{"compound": "Al1 Ru1", "space_group": "Pm-3m", "system": "freestanding 1.04-nm-thick (100)-oriented thin film, 7 atomic planes, Al termination on each side, ordered N adsorption on the top surface at 5.6 atoms nm⁻²", "method": "RPBE on rescaled r²SCAN geometries", "remark": "not checked against measurements", "adsorption energy per N atom relative to ½ N2 (negative = bound, no ZPE) [eV]": 0.30}
{"compound": "[Ga(H2O)6]³⁺ + H2NSO3⁻ ⇌ [Ga(H2NSO3)(H2O)5]²⁺ + H2O in water", "system": "ligand, in any protonation state: sulfamate", "method": "PBE0-D3(BJ)/SMD//B3LYP-D4 with 12 explicit outer waters", "remark": "the same calculation in ωB97M-V/SMD missed its lab check; the method's mean absolute error on like measurements is 2.2 log units", "decadic logarithm of the complexation constant at 25 °C": -0.1}
{"compound": "wurtzite AlN co-doped with Mg (8.33% of cation sites) and Si (8.33% of cation sites)", "system": "zero stress, single Al40Mg4Si4N48 SQS, homogeneous polarization switching via the nonpolar h-BN-like phase", "method": "r²SCAN+rVV10", "mean anion–cation relative displacement [Å]": 1.180, "Z* of an anion averaged over its travel [e]": -2.98}
{"compound": "silanol-terminated SiO2(101) in the α-cristobalite structure, α_OH = 4.9 OH/nm² (single silanols only)", "system": "reaction O-MoCl4* + GeH4 → O-MoHCl3* + GeH3Cl (ligand swap with a co-reactant; following O-H* + MoCl5 → O-MoCl4* + HCl; the grafted Mo is bonded to one O of the surface), 1.63 nm² simulation cell", "method": "transition-state theory on rev-vdW-DF2//r²SCAN+rVV10", "remark": "not checked against measurements", "log10 of the rate in s⁻¹ per unoccupied site for gas-phase reactant at 1 Torr crossing the barrier at 100 °C": -7.1, "log10 of the rate in s⁻¹ per unoccupied site for gas-phase reactant at 1 Torr crossing the barrier at 200 °C": -5.1, "log10 of the rate in s⁻¹ per unoccupied site for gas-phase reactant at 1 Torr crossing the barrier at 300 °C": -3.8, "log10 of the rate in s⁻¹ per unoccupied site for gas-phase reactant at 1 Torr crossing the barrier at 400 °C": -2.9}
{"compound": "polar orthorhombic HfO2", "space_group": "Pca2_1", "system": "interstitial chromium", "method": "r²SCAN with HSE06 band edges", "remark": "a lower state may be missing; less sure for a partly filled d or f shell; an unsure finite-size correction; the host's gap may be too narrow", "(4+/3+) level relative to the valence band maximum [eV]": 1.01, "(4+/3+) level's depth below the conduction band minimum [eV]": 5.07}
{"compound": "molecular O2 at an interstitial site in a-InGaZnO4 with a reduced density of 4.75 g/cm³", "system": "charge state 0, triplet O2, neither O atom bonded to a metal", "method": "r2SCAN", "remark": "a learned potential made the glass", "O–O bond length [Å]": 1.205, "highest harmonic frequency from a partial Hessian of the defect atoms only [cm-1]": 1615, "average partial charge of that oxygen from Bader analysis [e]": -0.01}
{"compound": "clean a-Al2O3", "system": "reaction Al* + BF3(g) → [1 B in Al's place]* + AlF3(g) at a top Al atom (originally bonded to 3 O), in-plane supercell area: 1.11 nm2", "method": "HSE06-D3(BJ)//r²SCAN+rVV10", "remark": "not checked against measurements; one patch of a glass that a learned potential made", "ΔE_rxn of the conversion [eV]": -0.07}
{"compound": "aniline adsorbed on Si(100)-(2×1), with one F on each dimer atom", "system": "molecular adsorbate, areal density 0.85 nm⁻²", "method": "rev-vdW-DF2//r²SCAN+rVV10", "remark": "not checked against measurements", "energy of adsorption, negative when adsorption is favorable [eV]": -0.46}
{"compound": "Cl on O's site in amorphous In-Ga-Zn oxide (In:Ga:Zn = 2:1:2)", "system": "mean over sites", "method": "HSE06 (relaxed in HSE06)", "remark": "a learned potential made the glass; not checked against measurements", "O vacancy filling energy relative to ½Cl2 (q = 0 empty, q = +1 filled, E_F at the CBM, negative if exothermic) [eV]": -1.56}
{"compound": "O interstitial in amorphous Ga2O3", "system": "site where the 0 charge state forms a peroxide anion, each O coordinated to two Ga, at 1.88 and 2.15 Å for one O and 1.98 and 2.08 Å for the other", "method": "r2SCAN", "remark": "a learned potential made the glass; not checked against measurements, and a related check on crystals missed; a single hole may be bound too weakly; one site in one model", "(0/−) level's depth below the conduction band minimum [eV]": 1.46, "(−/2−) level's depth below the conduction band minimum [eV]": 1.50, "acceptor ionization energy (0/−) [eV]": 0.82, "(−/2−) level relative to the valence band maximum [eV]": 0.78}
{"compound": "the gas-phase ion-pair formation e⁻ + TiFCl3 → TiFCl2⁺ + Cl⁻ + e⁻", "method": "ωB97M-V//ωB97X-D3(BJ)", "remark": "not checked against measurements", "minimum energy thermochemically required for the reaction at 0 K [eV]": 9.38}
{"compound": "Al1 N1", "system": "interstitial tantalum, defect charge +5, conc. 1E20 cm-3, w/o free-carrier scattering, directional avg.", "method": "HSE06 (partly with r²SCAN force constants) + T-matrix and Boltzmann transport", "remark": "the same calculation in r2SCAN missed its lab check on dopants that give free carriers; the defect's scattering is probably a little low", "κ_L (300 K, massless defect, IFC perturbation only) [W m-1 K-1]": 128}
{"compound": "Au_Ti substitutional defect in amorphous TiSi", "system": "mean value over the sites sampled", "method": "r2SCAN", "remark": "not checked against measurements; a learned potential made the glass; some hops differ from the host atom's; only 1 site gave a value; sites were chosen for an easy hop of the host's atom", "binding energy of the solute–V_Ti pair at neighbouring sites (positive = bound) [eV]": 0.59, "activation energy offset from titanium self-diffusion by vacancy hopping (migration energy difference minus vacancy binding energy) [eV]": -1.00}
{"compound": "an adlayer of AlCl on Mo(110)", "system": "1.12 nm² cell", "method": "r²SCAN+rVV10//rev-vdW-DF2", "remark": "not checked against measurements; at best metastable in rev-vdW-DF2; lies above a mixture of thinner and denser layers in rev-vdW-DF2", "integral adsorption energy per adsorbate at 5.3 nm⁻² (negative if bound) [eV]": -3.44}
{"compound": "Ir", "space_group": "Fm-3m", "system": "freestanding 2.31-nm-thick (100)-oriented thin film, number of atomic layers: 12, T: 300 K, transport axis: [011]", "method": "PBEsol + non-self-consistent spin-orbit coupling on rescaled r²SCAN geometries", "remark": "not checked against measurements", "ballistic Landauer conductance per unit width at μ − E_F = -0.2 eV [G₀/nm]": 42.8, "ballistic Landauer conductance per unit width at μ − E_F = -0.1 eV [G₀/nm]": 42.5, "ballistic Landauer conductance per unit width at μ − E_F = +0.1 eV [G₀/nm]": 44.3, "ballistic Landauer conductance per unit width at μ − E_F = +0.2 eV [G₀/nm]": 44.0}
{"compound": "180° DW on (100) in tetragonal PbTiO3", "system": "in-plane strain η_1 = η_2 = -1% (Voigt), polar axis along 3", "method": "HSE06 on r²SCAN+rVV10 geometries", "remark": "not checked against measurements; may not be converged with the cell's length", "Peierls barrier of the domain wall per unit area [mJ/m²]": 308.9}